Computed values

According to RPBE//rev-vdW-DF2, the splitting of adsorbed Al(N(CH3)2)2F into surface-bound Al(N(CH3)2)2 and one fluorine adatom on the aluminum-terminated (10-11) face of Ni2Al3 (remark: this method puts whole depositions too far uphill) has a reaction energy with each species adsorbed separately of 0.46 eV.
According to DFT-r2SCAN, V migration by the vacancy mechanism in TaSi2 (P6222) (on Ta's site, paired with a vacancy of Ta) (remark: not checked against measurements; an upper bound; activation energies built on it missed their lab check) has a migration energy for three-dimensional diffusion of 5.73 eV and a highest transition-state energy among the impurity hops, referenced to the ground-state impurity–vacancy complex of 5.48 eV.
According to DFT-HSE06, a substitutional Ag impurity at the Si site in 4H-silicon carbide (4H polytype, charge +1, spin 1, on the hexagonal site of Si, about C1 symmetry, nucleus: C with 3 Si at 1.85 to 1.86 Å and 1 Ag at 2.15 Å, with the most spin, mean of 2 alike) has a ¹³C hyperfine tensor eigenvalue with the smallest absolute value of 0.56 MHz, a principal ¹³C hyperfine coupling constant of intermediate magnitude of 3.13 MHz, a largest-magnitude principal value of the ¹³C hyperfine tensor of 63.3 MHz and a core-polarization correction to the ¹³C Fermi-contact hyperfine coupling of -24.8 MHz.
At the DFT-HSE06 level, a substitutional Br impurity at the O site in beta-gallium(III) oxide (C2/m, monoclinic) (O site with 3 Ga ligands, mean bond length 1.91 Å, net spin moment 0 μB when the charge is +3 and 1 μB when it is +2) (remark: one charge is never the lowest (negative U); such energies were too low in their lab check) shows a vertical emission energy for radiative capture of an electron by the defect in charge state +3 of 0.97 eV.
According to DD-PBE0 on HSE06 geometries, a substitutional B impurity at the Mg site paired with a substitutional Sc impurity at the Mg site in periclase (magnesia) (charge -1, spin 1/2, about Cs symmetry, nucleus: Mg with 6 O at 2.01 to 2.40 Å and 1 B at 2.33 Å, 2.33 Å from the atom with the most spin, mean of 2 alike) has a ²⁵Mg nuclear quadrupole coupling constant of -2.53 MHz and a Voronoi spin population of the atom of 0.022 electrons.
At the r²SCAN+rVV10 level, the H interstitial near the amorphous Al2O3/monolayer MoS2 interface (0.3 Å from interface 2 on the monolayer MoS2 side, q = +1: bonded to 1 O, q = -1: bonded to 1 S) (remark: one site in one model; includes a wider rearrangement of the stack; its depth differs with its charge; the same calculation in HSE06 missed its lab check) shows a Hubbard U of the defect level, U_eff, with q = 0 as the middle charge state of -3.07 eV.
According to DFT-r2SCAN, an O atom (bonded to 1 In, 1 Ga and 2 Zn; 2.70 Å from the defect) at interstitial H (charge -1; as a hydroxyl; nearest metals Ga at 2.3 Å, Zn at 2.5 Å, In at 2.6 Å, In at 2.8 Å and Zn at 2.8 Å) in amorphous InGaZnO_x (In/Ga/Zn molar ratio 3/1/2) (remark: such values missed their lab check; a learned potential made the glass; it may ionize in a larger cell; metals trap two of the electrons, and in HSE06 such forms are almost never as stable as charge +1) has a ¹⁷O quadrupole coupling constant (C_Q) of -2.69 MHz and a quadrupolar asymmetry parameter ηQ of 0.66.
According to RPBE//rev-vdW-DF2, CH3CH(CH3)OH(ads) → CH3CH(CH2)OH(ads) + H(ads) on Ru(0001) with 1.3 nm⁻² of preadsorbed 2,3-dimethylbutadiene (1.59 nm² cell, dmbd: 2,3-dimethylbutadiene) (remark: the reactant is unbound in this method, so this means little) has a barrier height from the adsorbed reactant to the transition state of 1.14 eV.
According to DFT-r2SCAN, an O atom (bonded to 1 Ga and 2 Zn; 3.64 Å from the defect) at an O vacancy holding two H (charge 0; as one H on metal and a hydroxyl; the missing O was bonded to 2 In and 1 Ga; nearest metals Ga at 1.9 Å, In at 2.3 Å, In at 2.5 Å, Zn at 3.2 Å and Zn at 3.8 Å) in amorphous InGaZnO_x (In/Ga/Zn molar ratio 5/1/6) (remark: such values missed their lab check; a learned potential made the glass; it may ionize in a larger cell) has a ¹⁷O quadrupole coupling constant (C_Q) of 2.67 MHz and a quadrupolar asymmetry parameter ηQ of 0.70.
At the r²SCAN on PBEsol geometries level, randomly placed Sn atoms on Si sites in NiSi (Pnma) (6.2 per 100 lattice sites, or 12% of the Si sites) shows a density of states at the Fermi level of 0.26 states/(eV atom).
At the DFT-HSE06 level, Mg on Hf's site next to Sc on Hf's site in monoclinic HfO2 (P21/c) (in its lowest form at each charge) (remark: the supercell may bias an open shell's anisotropy; not checked against measurements) shows a lowest eigenvalue of the elastic dipole tensor in charge state 0 (positive for lattice expansion) of -4.0 eV, a middle principal value of the elastic dipole tensor Pij at q = 0 (positive = expands the crystal) of -0.9 eV and a highest principal component of the elastic dipole tensor, P_max (charge state 0, positive for expansion of the host) of 5.5 eV.
At the HSE06 on r²SCAN geometries level, an O atom (bonded to 4 Zn; 3.00 Å from the defect) at an O vacancy (charge 0; the missing O was bonded to 4 Zn; nearest metals Zn at 1.5 Å, Zn at 1.8 Å, Zn at 1.9 Å, Zn at 2.5 Å and Zn at 3.3 Å) in a-GaZnO (Ga:Zn = 1:5) (remark: such values missed their lab check; a learned potential made the glass) shows a ¹⁷O quadrupole coupling constant (C_Q) of -2.17 MHz.